r²SCAN run on CuAu-type NiPt(001) finished: surface formation energy = 2.37 J m⁻²
r²SCAN run on monoclinic Na3YBr6(001) (P21/c) finished: surface formation energy = 0.19 J m⁻²
r²SCAN run on orthorhombic CoNi2B(101) (Pnma) finished: surface formation energy = 2.38 J m⁻²
r²SCAN run on Pt5Si3 (Pbam), (111) surface finished: surface formation energy = 1.16 J m⁻²
r²SCAN run on MnNi2Pt3 (P4/mmm), (102) surface finished: surface formation energy = 2.23 J m⁻²
r²SCAN run on tetragonal PbMg2O4(001) (P4122) (remark: may be polar) finished: surface formation energy = 1.41 J m⁻²
r²SCAN run on Zr3AlGe2Si3 (Fdd2), (101) surface finished: surface formation energy = 1.46 J m⁻²
r2SCAN+rVV10 run on orthorhombic RaAg2GeS4(100) (I222) finished: surface formation energy = 0.47 J m⁻²
r²SCAN run on monoclinic YbTi8O6(103) (C2/m) finished: surface formation energy = 1.33 J m⁻²
r²SCAN run on orthorhombic Bi4Cu4S9(100) (Pnma) finished: surface formation energy = 0.24 J m⁻²
r²SCAN run on hexagonal HgBe3Te4(21-30) (P63mc) finished: surface formation energy = 0.25 J m⁻²
r2SCAN+rVV10 run on cubic RhPdZnIn(110) (F-43m) finished: surface formation energy = 1.53 J m⁻²
r²SCAN run on Tl3VO4 (Imm2), (011) surface finished: surface formation energy = 0.24 J m⁻²
r²SCAN run on Co9Ga8Sb2 (P-1), (122) surface finished: surface formation energy = 1.21 J m⁻²
r²SCAN run on Be2Sc2Al4O11 (C2/c), (510) surface finished: surface formation energy = 1.53 J m⁻²
r²SCAN run on Ni5PtZn2 (P-4m2), (111) surface finished: surface formation energy = 1.95 J m⁻²
r²SCAN run on rhombohedral CsTl2Bi2Ta3O12(0001) (R-3m) (remark: perhaps lowered by a distortion) finished: surface formation energy = 0.20 J m⁻²
r²SCAN run on trigonal Ba6Ca4V6O25(10-11) (P-3) finished: surface formation energy = 0.63 J m⁻²
r²SCAN run on tetragonal Ca3Fe2Te2O12(100) (I41/acd) (remark: may be polar) finished: surface formation energy = 1.04 J m⁻²
r²SCAN run on hexagonal Ba3Ca4H12Br2(10-11) (P-6) finished: surface formation energy = 0.46 J m⁻²
r²SCAN run on Ta4PtZn2 (Cmmm), (110) surface finished: surface formation energy = 2.51 J m⁻²
r²SCAN run on orthorhombic Ni2InPb2Bi4(013) (Pmn21), spin-unpolarized finished: surface formation energy = 0.19 J m⁻²
r²SCAN run on orthorhombic Ba6Ti3Te2O18(121) (Imm2) (remark: perhaps lowered by a distortion) finished: surface formation energy = 0.95 J m⁻²
r²SCAN run on TaMnFeSi (F-43m), (111) surface, no spin (remark: may be polar) finished: surface formation energy = 3.45 J m⁻²
r²SCAN run on tetragonal CaSb2O4(201) (P42/mbc) finished: surface formation energy = 0.44 J m⁻²
r²SCAN run on triclinic CdAl12Sn5O24(20-1) (P1) finished: surface formation energy = 0.82 J m⁻²
r²SCAN run on triclinic Ca5CdWO6F6(111) (P1) finished: surface formation energy = 0.62 J m⁻²
r2SCAN+rVV10 run on tetragonal LaCuAs2(112) (P4/nmm) finished: surface formation energy = 1.05 J m⁻²
r2SCAN+rVV10 run on tetragonal MgInGaTe4(102) (I-4) finished: surface formation energy = 0.52 J m⁻²
r2SCAN+rVV10 run on monoclinic SrAl2O4(10-2) (P21) finished: surface formation energy = 1.58 J m⁻²
r²SCAN run on cubic Sr2Ru2O7(331) (Fd-3m) finished: surface formation energy = 1.04 J m⁻²
r²SCAN run on hexagonal Ti4SnC3(10-12) (P63/mmc) finished: surface formation energy = 2.02 J m⁻²